monoclinic ZrO2, Cl(O)-Sc(Zr) associate
functional: DFT-HSE06
remark: the host may rearrange around Cl_O–Sc_Zr(+4); the host may rearrange around Cl_O(+3); the host may rearrange around Sc_Zr(+1)
binding energy (positive if they attract) (Cl_O(+3) + Sc_Zr(+1) → Cl_O–Sc_Zr(+4)): 1.02 eV

NdFe2Si2 in I4/mmm, (101) surface, ending in half a plane of Nd over Fe
functional: DFT-r2SCAN
work function: 3.0 eV